Computed values

Within PET-MAD-S 1.6 (machine-learned potential), Sc3Ti3Ru2Al4 (I4/mmm) (+2.25% shear strain between [100] and [001]) is found to have a lowest optical phonon at the zone centre (negative if imaginary) of 110.8 cm⁻¹.
Within DFT-PBEsol, KBrCl2 (R-3m) is found to have a volume of 28.1 Å³ per atom.